First-principles data

* h-boron nitride, (Al_B + N_B) complex, at the measured lattice, charge +1, spin 1/2, about C1 symmetry, nucleus: B with 3 N at 1.43 to 1.47 Å, 2.48 Å from the atom with the most spin: r2SCAN on HSE06 geometries (remark: in a test radical the isotropic part was over 25% off the all-electron value) isotropic ¹¹B hyperfine coupling a -2.88 MHz, axial ¹¹B hyperfine coupling b (A∥ = a + 2b) -0.74 MHz